harmonic transition-state theory on optB88-vdW//rev-vdW-DF2 run on reaction Ru(cyclo[C(CH2CH3)CCHCHCH])(dmpd)* → Ru(dmpd)* + cyclo[C(CH2CH3)CCHCHCH]* on Ru(10-15), dmpd: 2,4-dimethylpentadienyl (remark: the same calculation in rev-vdW-DF2 missed its lab check on barriers; an adsorbate's ring lies on the surface, and has nearly left its metal) finished: log10 of the forward rate constant in s⁻¹ (200 °C) = 4.8, log10 of the forward rate constant in s⁻¹ (300 °C) = 6.3, log10 of the forward rate constant in s⁻¹ (400 °C) = 7.4
harmonic transition-state theory on RPBE//rev-vdW-DF2 run on CH3CH2I* → CH2CH2I* + H* on Rh(111) precovered with 9.9 F/nm², supercell area of 1.01 nm² (remark: the barrier may be too high, as the path starts above the reactants' lowest state) finished: log10 of the forward rate constant in s⁻¹ (200 °C) = -3.5, log10 of the forward rate constant in s⁻¹ (300 °C) = -0.8, log10 of the forward rate constant in s⁻¹ (400 °C) = 1.0, log10 of the backward rate constant in s⁻¹ (300 °C, per site at unit coverages) = 8.0
harmonic transition-state theory on optB88-vdW//rev-vdW-DF2 run on HCOOH* → HCOO* + H* on Ir(111) precovered with 7.8 Cl/nm², supercell area of 1.03 nm² (remark: the same calculation in rev-vdW-DF2 missed its lab check on clean surfaces' barriers; the search may have missed a lower arrangement of the layer) finished: log10 of the forward rate constant in s⁻¹ (200 °C) = 1.0, log10 of the forward rate constant in s⁻¹ (300 °C) = 2.6, log10 of the forward rate constant in s⁻¹ (400 °C) = 3.8, log10 of the backward rate constant in s⁻¹ (300 °C, per site at unit coverages) = 5.7, log10 of the reaction probability per collision from the gas (300 °C, if the layer doesn't block it) = -10.0
harmonic transition-state theory on rev-vdW-DF2 run on the reaction MoCp(CO)2(NO)* → Mo(cyclo[CCHCHCHCH])(CO)2(NO)* + H* on Mo(111) (remark: this method missed its lab check on barriers; an adsorbate's ring lies on the surface, and has nearly left its metal; the barrier may be too low, as DFT didn't follow the whole path; it probably has a faster way to split) finished: log10 of the forward rate constant in s⁻¹ (200 °C) = 4.9, log10 of the forward rate constant in s⁻¹ (300 °C) = 6.5, log10 of the forward rate constant in s⁻¹ (400 °C) = 7.6
harmonic transition-state theory on optB88-vdW//rev-vdW-DF2 run on elementary step *SiI2CH3 → *SiICH3 + *I on tetragonal-phase MoSi2(110) with mixed Mo/Si termination (remark: the same calculation in rev-vdW-DF2 missed its lab check on barriers; further bonds break past the saddle) finished: log10 of the forward rate constant in s⁻¹ (200 °C) = 11.5, log10 of the forward rate constant in s⁻¹ (300 °C) = 11.7, log10 of the forward rate constant in s⁻¹ (400 °C) = 11.9, log10 of the backward rate constant in s⁻¹ (300 °C, per site at unit coverages) = 12.9
harmonic transition-state theory on RPBE//rev-vdW-DF2 run on reaction of adsorbed AlCl3 with adsorbed CuCl to form adsorbed AlCl4 and an adsorbed copper atom on Al/Cu-terminated θ-CuAl2(101) finished: log10 of the forward rate constant in s⁻¹ (200 °C, per site at unit coverages) = 4.5, log10 of the forward rate constant in s⁻¹ (300 °C, per site at unit coverages) = 5.8, log10 of the forward rate constant in s⁻¹ (400 °C, per site at unit coverages) = 6.8, log10 of the backward rate constant in s⁻¹ (300 °C, per site at unit coverages) = 8.7
harmonic transition-state theory on rev-vdW-DF2 run on the reaction Pt(CH3)(cod)* → Pt(CH3)* + cod* on Pt(111), cod: 1,5-cyclooctadiene (remark: this method missed its lab check on barriers) finished: log10 of the forward rate constant in s⁻¹ (200 °C) = 7.0, log10 of the forward rate constant in s⁻¹ (300 °C) = 8.1, log10 of the forward rate constant in s⁻¹ (400 °C) = 9.0, log10 of the backward rate constant in s⁻¹ (300 °C, per site at unit coverages) = 7.7
harmonic transition-state theory on RPBE//rev-vdW-DF2 run on SiICH3* dissociating to CH3* + SiI* on Si/Ti-terminated C54 TiSi2(131) in the a < b < c axis convention finished: log10 of the forward rate constant in s⁻¹ (200 °C) = -3.5, log10 of the forward rate constant in s⁻¹ (300 °C) = -0.7, log10 of the forward rate constant in s⁻¹ (400 °C) = 1.3, log10 of the backward rate constant in s⁻¹ (300 °C, per site at unit coverages) = -2.2
harmonic transition-state theory on rev-vdW-DF2 run on Ta(CH3)2Cl2* → Ta(CH3)Cl2* + CH3* on the N-terminated ε-TaN(10-11) surface (remark: this method missed its lab check on barriers; an earlier saddle may be higher) finished: log10 of the forward rate constant in s⁻¹ (200 °C) = 10.8, log10 of the forward rate constant in s⁻¹ (300 °C) = 11.4, log10 of the forward rate constant in s⁻¹ (400 °C) = 11.8, log10 of the backward rate constant in s⁻¹ (300 °C, per site at unit coverages) = 4.2
harmonic transition-state theory on RPBE//rev-vdW-DF2 run on reaction Al(N(CH3)2)3* + Ni(tmeda)Cl2* → Al(N(CH3)2)3Cl* + Ni(tmeda)Cl* on Al-terminated NiAl(100), tmeda: tetramethylethylenediamine (remark: a much lower path may exist) finished: log10 of the forward rate constant in s⁻¹ (200 °C, per site at unit coverages) = -8.3, log10 of the forward rate constant in s⁻¹ (300 °C, per site at unit coverages) = -4.3, log10 of the forward rate constant in s⁻¹ (400 °C, per site at unit coverages) = -1.6, log10 of the backward rate constant in s⁻¹ (300 °C, per site at unit coverages) = -0.3
harmonic transition-state theory on RPBE//rev-vdW-DF2 run on the reaction Hf(NH2)Br2* → Hf(HBr)(NH)Br* on Hf/N-terminated HfN(100) (remark: the path's real top is probably higher; probably too high; only an estimate, as no saddle converged) finished: log10 of the forward rate constant in s⁻¹ (200 °C) = -5.6, log10 of the forward rate constant in s⁻¹ (300 °C) = -2.1, log10 of the forward rate constant in s⁻¹ (400 °C) = 0.4, log10 of the backward rate constant in s⁻¹ (300 °C) = 13.1
harmonic transition-state theory on r2SCAN+rVV10//rev-vdW-DF2 run on I transfer from adsorbed SiICH2CHCH2 to the Ni/Si-terminated NiSi(010) surface (unit cell with b < a < c) to give SiCH2CHCH2* and I* (remark: the same calculation in rev-vdW-DF2 missed its lab check on barriers) finished: log10 of the forward rate constant in s⁻¹ (200 °C) = 10.6, log10 of the forward rate constant in s⁻¹ (300 °C) = 10.9, log10 of the forward rate constant in s⁻¹ (400 °C) = 11.1, log10 of the backward rate constant in s⁻¹ (300 °C, per site at unit coverages) = 10.1